Simulation summary

Rb₂NaVS₄ (Fddd) | r2SCAN+rVV10 | nearest-neighbour bond length d(V–S): 2.16 Å | nearest-neighbour bond length d(Na–S): 2.69 Å | nearest-neighbour bond length d(Rb–S): 3.33 Å
Y₆Ir₅Au (Immm) | r2SCAN meta-GGA | nearest-neighbour bond length d(Y–Ir): 2.94 Å | nearest-neighbour bond length d(Y–Au): 3.00 Å
Ba3CrN4 (Pnma) | r2SCAN meta-GGA | nearest-neighbour bond length d(Cr–N): 1.73 Å | nearest-neighbour bond length d(Ba–N): 2.74 Å
BaIrPdIn₂ (P4/nmm) | r2SCAN meta-GGA | nearest-neighbour bond length d(Ir–In): 2.68 Å | nearest-neighbour bond length d(Pd–In): 2.71 Å | nearest-neighbour bond length d(Ba–Pd): 3.51 Å
AgCdInS3 (Cm) | r2SCAN+rVV10 | nearest-neighbour bond length d(In–S): 2.42 Å | nearest-neighbour bond length d(Cd–S): 2.49 Å | nearest-neighbour bond length d(Ag–S): 2.53 Å
NbCoIrGa (F-43m) | r2SCAN meta-GGA | nearest-neighbour bond length d(Co–Ga): 2.65 Å | nearest-neighbour bond length d(Nb–Co): 2.65 Å | nearest-neighbour bond length d(Nb–Ir): 2.65 Å
Ti₆TaIr₅ (Immm) | r2SCAN meta-GGA | nearest-neighbour bond length d(Ti–Ir): 2.64 Å | nearest-neighbour bond length d(Ti–Ta): 2.69 Å
KCu₂MoCl₈ (P1̄) | r2SCAN+U+rVV10 | nearest-neighbour bond length d(Cu–Cl): 2.23 Å | nearest-neighbour bond length d(Mo–Cl): 2.35 Å | nearest-neighbour bond length d(K–Cl): 3.11 Å
CsUO₃F (P2₁/m) | r2SCAN meta-GGA | nearest-neighbour bond length d(U–O): 1.83 Å | nearest-neighbour bond length d(U–F): 2.50 Å | nearest-neighbour bond length d(Cs–O): 3.03 Å
K₂RhO₂F (P3̄m1) | r2SCAN meta-GGA | nearest-neighbour bond length d(Rh–O): 2.10 Å | nearest-neighbour bond length d(K–F): 2.55 Å
La2ScIr4Ge3 (P-4m2) | r2SCAN meta-GGA | nearest-neighbour bond length d(Ir–Ge): 2.49 Å | nearest-neighbour bond length d(Sc–Ir): 2.65 Å | nearest-neighbour bond length d(La–Ir): 3.20 Å
AgTaO₂(SeO₃) (Pbcm) | r2SCAN meta-GGA | nearest-neighbour bond length d(Se–O): 1.67 Å | nearest-neighbour bond length d(Ta–O): 1.88 Å | nearest-neighbour bond length d(Ag–O): 2.29 Å
Rb₃La₂YSe₆ (C2/m) | r2SCAN+rVV10 | nearest-neighbour bond length d(Y–Se): 2.91 Å | nearest-neighbour bond length d(La–Se): 3.02 Å | nearest-neighbour bond length d(Rb–Se): 3.41 Å
Ir3Si4 (Pnma) | r2SCAN meta-GGA | nearest-neighbour bond length d(Ir–Si): 2.31 Å
HoScO₂Se (P2₁/m) | r2SCAN meta-GGA | nearest-neighbour bond length d(Sc–O): 2.04 Å | nearest-neighbour bond length d(Ho–O): 2.21 Å | nearest-neighbour bond length d(Sc–Se): 2.74 Å
Ba₃RhPt₆B₂ (R3̄m) | r2SCAN meta-GGA | nearest-neighbour bond length d(Pt–B): 2.19 Å | nearest-neighbour bond length d(Rh–Pt): 2.93 Å | nearest-neighbour bond length d(Ba–Pt): 3.21 Å | nearest-neighbour bond length d(Ba–Rh): 3.32 Å